DFT results

β-Si3N4(0001) with 6.0 NH2 and 6.0 NH per nm², reaction N-BCl2* + N2H4 → N-BCl(NHNH2)* + HCl (co-reactant's ligand exchange; following N-H* + BCl3 → N-BCl2* + HCl; the grafted B is bonded to one NH of the surface), 1.50 nm² cell; r2SCAN+rVV10; d(B–N) at the TS (bond formed): 1.56 Å; transition-state interatomic distance of the N–H bond broken in the reaction: 1.05 Å; transition-state interatomic distance of the B–Cl bond broken in the reaction: 2.72 Å; minimum possible magnitude of the imaginary frequency at the saddle point: 162 cm⁻¹